cuprite (Cu2O), vacancy–Cl complex (V_Cu–Cl_O), charge 0, atom: Cu with 1 O at 1.85 Å and 1 Cl at 2.15 Å, 2.1 Å from the defect / HSE06 ΔSCF on r²SCAN geometries (remark: such values missed their lab check, which had only other elements) / binding-energy shift of the Cu 2p photoemission peak from its position in the defect-free material 0.56 eV
zinc-blende GaAs (space group F-43m), As on Ga's site next to Cu on Ga's site, charge 0, atom: Cu with 4 As at 2.32 to 2.36 Å, part of the defect / PBEsol ΔSCF on r²SCAN geometries (remark: such values missed their lab check, which had only other elements; one k-point can split like atoms by about 0.3 eV) / Cu 2p core-level binding energy shift relative to substitutional Cu on the Ga site in charge state -2 0.66 eV